Computed values

Within DD-PBE0 on HSE06 geometries, Cr on Ti's site in rutile TiO2 [P42/mnm] (charge +1, spin 1/2, about C1 symmetry, nucleus: Ti with 6 O at 1.92 to 2.00 Å, 2.96 Å from the atom with the most spin) (remark: not checked against measurements) is found to have a ⁴⁷Ti quadrupolar coupling constant of -22.9 MHz.
Ti on Hf's site next to a vacancy of O in HfO2 [Pca21] (charge -2, spin 1, on the O site with 4 Hf at a mean 2.18 Å, about C1 symmetry, nucleus: Ti with 6 O at 2.19 to 2.36 Å, part of the defect and with the most spin) was studied in DD-PBE0 on HSE06 geometries (remark: not checked against measurements; the electron may be partly the host's own), where its ⁴⁷Ti quadrupolar coupling constant equals -27.0 MHz.
Ti on Y's site in cubic Y2O3 [Ia-3] (charge +2, spin 1/2, on the Y site with 6 O at a mean 2.28 Å, about C1 symmetry, nucleus: Ti with 5 O at 1.85 to 2.13 Å, part of the defect, 2.93 Å from the atom with the most spin) was studied in PBEsol on HSE06 geometries (remark: not checked against measurements), where its ⁴⁷Ti quadrupolar coupling constant equals 16.3 MHz.
A W dopant on a Ti site (WTi) in antiferrodistortive SrTiO$_3$ (charge +1, spin 1/2, about C1 symmetry, nucleus: Ti with 6 O at 1.88 to 2.02 Å, 3.92 Å from the atom with the most spin) was studied in PBEsol on HSE06 geometries (remark: not checked against measurements; some of the distortion may be the host's own), where its ⁴⁷Ti quadrupolar coupling constant equals -4.19 MHz.